Simulation summary

Crystal & Space group & System & Functional & Remark & Result \\
\hline
tetragonal NV$_{2}$ & I4$_{1}$/amd & - & SevenNet-l3i5 (machine-learned potential) & without LO-TO splitting & ω$_{max}$(Γ) 634 cm⁻¹ \\
tetragonal Ag$_{2}$KPS$_{4}$ & I-42m & +1% equibiaxial strain in (100) & B3LYP & - & calculated minimum direct band gap 3.196 eV \\
monoclinic GeN$_{4}$Si$_{2}$ & Cc & - & DFT-PBEsol & - & V/N 10.1 Å³ per atom \\
GeSe$_{4}$Sn & - & nanosheet & DFT-PBE & - & min. optical phonon freq. at Γ (imag. as negative) 66.59 cm⁻¹ \\